Calculated properties

According to optB88-vdW//rev-vdW-DF2, CH2OH adsorbed on Ru(0001) precovered with 0.6 cymene per nm² (1.59 nm² cell, cymene: p-cymene) (remark: the same calculation in rev-vdW-DF2 missed its lab check on clean surfaces; the clean surface's cell may differ in width) has a change in adsorption energy relative to the clean surface (positive = weaker binding) of 0.02 eV.
At the optB88-vdW//rev-vdW-DF2 level, AlH(CH3) adsorbed on a NiAl(110) surface terminated by aluminum and nickel and already carrying 2.4 cyclopentadienyl ligands per square nanometer (cell cross-section 1.64 nm^2) (remark: the same calculation in rev-vdW-DF2 missed its lab check on clean surfaces; the search may have missed a lower arrangement of the layer; the clean surface's cell may differ in width) shows a change in adsorption energy relative to the clean surface (positive = weaker binding) of -0.02 eV.
According to optB88-vdW//rev-vdW-DF2, MoCl5 adsorbed on Mo(321) with a precoverage of 7.2 CH3 nm⁻² (cell cross-section 1.11 nm^2) (remark: the same calculation in rev-vdW-DF2 missed its lab check on clean surfaces; the layer rearranges into a higher form than its reference, and a lower one may exist; an adsorbed state may be short-lived; it may split as it lands; the search may have missed a lower arrangement of the layer) has a change in adsorption energy relative to the clean surface (positive = weaker binding) of 4.38 eV.
At the RPBE//rev-vdW-DF2 level, SiHI2 on the Si-terminated (112) surface of tetragonal WSi2 bearing 6.4 CH species per nm² (cell cross-section 1.24 nm^2) (remark: the same calculation in rev-vdW-DF2 missed its lab check on clean surfaces; the surface itself rearranges; the layer rearranges into a higher form than its reference, and a lower one may exist; an adsorbed state may be short-lived) shows a change in adsorption energy relative to the clean surface (positive = weaker binding) of 0.41 eV.